Computed values

the reaction CHCHO* → C2H2* + O* on Mo(321)
functional: harmonic transition-state theory on rev-vdW-DF2
remark: this method missed its lab check on barriers
log10(k<sub>1</sub>/s⁻¹), forward step, T = 200 °C: 10.3
log10(k<sub>1</sub>/s⁻¹), forward step, T = 300 °C: 10.8
log10(k<sub>1</sub>/s⁻¹), forward step, T = 400 °C: 11.1
log10(k<sub>rev</sub>/s⁻¹) at 300 °C, per site at unit coverages: -5.6

loss of the cyclic CCHCHCHCH ligand from adsorbed Ru(cyclo-CCHCHCHCH) to the Ru(10-15) surface, leaving Ru*
functional: harmonic transition-state theory on r2SCAN+rVV10//rev-vdW-DF2
remark: the same calculation in rev-vdW-DF2 missed its lab check on barriers
log10(k<sub>1</sub>/s⁻¹), forward step, T = 200 °C: 2.7
log10(k<sub>1</sub>/s⁻¹), forward step, T = 300 °C: 4.5
log10(k<sub>1</sub>/s⁻¹), forward step, T = 400 °C: 5.7
log10(k<sub>rev</sub>/s⁻¹) at 300 °C, per site at unit coverages: 3.0